- wurtzite GaN (P63mc), P on N's site next to interstitial F, charge +1, Cs symmetry, local vibrational mode: the 3rd highest of 4, an asymmetric Ga-P-Ga stretch, in a phonon gap: RPBE at r²SCAN's lattice (remark: its lab check passed, but had no case like this) harmonic frequency ω 461 1/cm
- rutile TiO2 with 1 In for Ti and 1 V for Ti in 16 formula units, lowest arrangement found, stress-free, space group Cm, the ideal rutile cell's axes a ≤ b: PBEsol (remark: not checked against measurements) a 4.617 Å, length of lattice vector b 4.617 Å, cell length c 2.958 Å, V per formula unit 31.52 Å3, max. cell-angle deviation from 90° 0.3 degrees
- (0001) surface of α-Al₂O₃, hydroxylated with 15.3 bridging OH per nm², reaction OH* + H2O2 → OOH* + H2O (surface group's replacement), 1.37 nm² cell: HSE06-D3(BJ)//r²SCAN+rVV10 computed energy gap of the unreacted thin slab including surface states 5.65 eV, position of the slab's highest filled level on the vacuum scale prior to the reaction step -6.33 eV, vacuum-aligned lowest empty level of the slab before the surface reaction -0.68 eV, computed E_gap (thin slab, incl. surface states, TS) 5.04 eV
- gaseous LuCl3, name: lutetium trichloride: binary-encounter-Bethe (BEB) theory on G0W0 levels//ωB97X-D3(BJ) (remark: not checked against measurements) Maxwellian EII rate coefficient at kT_e = 2 eV 2.5e-16 m³/s, Maxwellian EII rate coefficient at kT_e = 3 eV 2.5e-15 m³/s, Maxwellian EII rate coefficient at kT_e = 5 eV 1.8e-14 m³/s, Maxwellian EII rate coefficient at kT_e = 10 eV 9.9e-14 m³/s